formula & symmetry & system & theory & remark & formation enthalpy [eV per atom] \\
\hline
GeO (germanous oxide) & Pmn2$_1$, orthorhombic & sheet, 1-layer slab & SevenNet-0 (machine-learned potential) & doubtful: it includes the strain energy of another functional's geometry & -1.20 \\
GdYCuO$_4$ & Cmcm, orthorhombic & - & DFT-PBEsol & - & -2.74 \\
Ta$_2$WB$_2$ & P4/mbm, tetragonal & - & vdW-DF3-opt1 & doubtful: it includes the strain energy of another functional's geometry & -0.68 \\
ScZn2 & P6/mmm & - & PET-OMAD-S (machine-learned potential) & - & -0.39 \\
Sr4Cu2O4BrClI2 & Amm2 & - & DFT-r2SCAN & - & -2.17 \\
NiAuBi3 & P21/m & - & DFT-HSE06 & - & -0.04 \\
Ni3Cu & Imm2 & - & PET-OMat-S (machine-learned potential) & - & 0.04 \\
Mg$_3$Y$_3$PdCuGa & P-6, hexagonal & - & DFT-PBEsol & - & -0.47 \\
Am$_4$AsP$_3$ & Pm-3m, cubic & - & DFT-PBEsol & - & -1.25 \\
TiRhAs & P-62m, hexagonal & - & DFT-HSE06 & doubtful: it includes the strain energy of another functional's geometry & -1.04 \\
RuCo$_4$InGa$_2$ & I4/mmm, tetragonal & - & DFT-r2SCAN & doubtful: it includes the strain energy of another functional's geometry & 0.08 \\
TaMoS$_4$ & Pmma, orthorhombic & - & vdW-DF3-opt2 & doubtful: it includes the strain energy of another functional's geometry & -1.13 \\
SrMgPdGe$_2$ & I-4m2, tetragonal & - & DFT-PBEsol & - & -0.63 \\
BaReF$_6$ & R-3m, rhombohedral & - & DFT-r2SCAN & - & -3.12 \\
Ba2Sr2Ca3 & P-1 & - & r2SCAN-L & doubtful: it includes the strain energy of another functional's geometry & 0.04 \\
MgScAu$_2$ & Fm-3m, cubic & - & r2SCAN+SOC & doubtful: it includes the strain energy of another functional's geometry & -0.81 \\